At the transition-state theory on ωB97M-V//r²SCAN+rVV10 level, the reaction C4H11O3Si* + H* → Si(nBu)(OH)3 at a full inhibitor layer of butyltrihydroxysilane (bound by Si(nBu)(OH)3 + H* → SiC4H11O2* + H2O; 2.8 per nm²) on amorphous SiO2 surface with an OH density of 4.1 nm⁻² (simulation cell cross-section 1.45 nm²) (remark: r2SCAN+rVV10 missed its lab check on layers' densities and losses; one patch of a glass that a learned potential made; the slab has a lower form) shows an Arrhenius-form activation energy for release of the gaseous product from the surface at 250 °C of 1.31 eV and a log10 of the first-order rate constant for desorption of the gaseous product in s⁻¹ at 250 °C of 6.7.